First-principles data

According to Stillinger-Weber (force field), a (010) slab of ordered Cd<sub>0.5</sub>Zn<sub>0.5</sub>S<sub>0.5</sub>Se<sub>0.5</sub> (Pm) (6.0 Å film) has an E<sub>surf</sub> of 0.91 J/m².
According to DFT-LDA, a (110) slab of CaSiN<sub>2</sub> (calcium silicon nitride) (I-42d) (7.4 Å film) has an electron affinity of 1.62 eV.
According to DFT (PBEsol), KBaHgSb (F-43m) has an average electron effective mass of 0.18 m_0.
At the r2SCAN meta-GGA level, a (11-20) slab of Ti<sub>2</sub>Mo<sub>3</sub> (R-3m) (6.6 Å film) shows a work function φ of 4.66 eV.